Computed values

According to MACE-MPA-0 (machine-learned potential), Bi_S (site 3 of 6) in PdZrWS6 (Cm) (1 in 18) (remark: doubtful: it includes the strain energy of another functional's geometry) has an energy of substitution of 0.6 eV. At the PBE level, Ga_Sn in ordered Sn0.5Ge0.5 (F-43m) (1 in 16) shows an energy of substitution of 0.0 eV. According to PBE+D3(BJ), Sb_Mo (next to 3 Se and 3 Te) in ordered MoSe1.5Te0.5 (P3m1) (1 in 8) has an energy of substitution of 3.9 eV. At the PBEsol level, Co_Cu in cuprite (Cu2O) (1 in 16) shows an energy of substitution of 1.0 eV. At the PW91 level, Ag_Ni (site 2 of 2) in CoNi4Si10 (Immm) (1 in 8) (remark: doubtful: it includes the strain energy of another functional's geometry) shows an energy of substitution of 3.3 eV. According to PBEsol, Ca substituting for Y in YSc2N3 (C2/m) (1 in 5) has an energy of substitution of 2.6 eV. According to SevenNet-0 (machine-learned potential), Bi_Si in Si2N2O (Cmc2_1) (1 in 12) has an energy of substitution of 6.4 eV. At the r2SCAN+rVV10 level, Ta_Nb in NbWS4 (P-6m2) (1 in 4) shows an energy of substitution of 0.0 eV. At the r2SCAN level, N_C (site 1 of 2) in TaC (P6_3mc) (1 in 16) (remark: doubtful) shows an energy of substitution of -1.5 eV. According to MACE-MPA-0 (machine-learned potential), Ga_Al (next to 1 As and 3 P) in Al3P2As (Imm2) (1 in 15) has an energy of substitution of 0.4 eV. According to LDA+SOC, Al_Ge (next to 4 Sn) in SnGe2 (P3m1) (1 in 16) (remark: doubtful: it includes the strain energy of another functional's geometry) has an energy of substitution of 0.4 eV. At the PET-OMat-S (machine-learned potential) level, Fe_Ni (6-fold site) in LaNiZn (P31m) (1 in 9) shows an energy of substitution of 1.3 eV. According to LDA, As_C (site 1 of 3) in Ti6C5N (C2/m) (1 in 15) has an energy of substitution of 2.6 eV. According to MACE-MPA-0 (machine-learned potential), As substituting for S in wurtzite CdS (P63mc) (1 in 24) has an energy of substitution of 1.5 eV. According to LAK, Sb_Te in 2H-MoTe2 (P6_3/mmc) (1 in 16) (remark: doubtful: it includes the strain energy of another functional's geometry) has an energy of substitution of 1.3 eV. According to WC, Cd_Bi (site 2 of 2) in a sheet of ScBi2SbTe6 (1 in 4) (remark: doubtful: it includes the strain energy of another functional's geometry) has an energy of substitution of 0.4 eV.